Al2W (P63/mmc) by DFT (PBE) => electronic DOS in a window of about ±0.4 eV centered on the Fermi energy 0.694 states/eV per atom
PdPt3GeSi (Pmma) by DFT (r2SCAN) => electronic DOS in a window of about ±0.4 eV centered on the Fermi energy 0.399 states/eV per atom
CuMn3N (P-4m2) by optB86b-vdW => electronic DOS in a window of about ±0.4 eV centered on the Fermi energy 0.861 states/eV per atom, highest spin magnetic moment among all atomic sites 2.433 Bohr magnetons; vs experiment: CuMn3N (tetragonal, P4/mmm): ordered moment = 2.85 μB (for Mn, Mn I and II sites, approximate)
O7Ru2Sr3 (I4/mmm), under biaxial strain of -1.5% in the (100) plane by DFT (PBE) => electronic DOS in a window of about ±0.4 eV centered on the Fermi energy 0.405 states/eV per atom, spin polarisation near the Fermi level -23.66 %, highest spin magnetic moment among all atomic sites 1.329 Bohr magnetons, E(ε) − E(0) 6.634 meV atom⁻¹, mean in-plane stress (negative in compression) -4.971 GPa